Computed values

MgGeAs2 (I-42d), at 1.5 GPa; DFT-LDA; mean atomic volume 23.5 Å3/atom
SiGe (Imm2), at 1 GPa; PET-OMat-S (machine-learned potential); mean atomic volume 22.8 Å3/atom
BaIr2O6 (P-31m); r2SCAN meta-GGA; mean atomic volume 15.2 Å3/atom
Ag2CdSiSSe3 (Cm); r2SCAN meta-GGA; mean atomic volume 24.8 Å3/atom
Cd2STe (P-4m2), uniaxially strained by +1.2% along [100]; r2SCAN meta-GGA; mean atomic volume 30.2 Å3/atom
W2VB4 (Immm); r2SCAN meta-GGA; mean atomic volume 9.3 Å3/atom
Rb2LiSbCl6 (Fm-3m); MACE-MPA-0 (machine-learned potential); mean atomic volume 29.1 Å3/atom
WTi (P4_2/mmc); DFT (PBEsol); mean atomic volume 16.0 Å3/atom